K$_2$ZnSn$_2$Se$_6$ (P4/ncc), geometry optimized at the r²SCAN+rVV10 level
functional: G0W0 from r²SCAN
computed band-gap energy: 3.05 eV
experimental value: K2ZnSn2Se6 (tetragonal): band gap = 1.71 eV

Sc3CrO6 (R-3)
functional: PBEsol
a-axis length: 8.729 angstrom
c-axis lattice parameter: 10.146 angstrom
experimental value: a = 8.82, c = 10.22 Å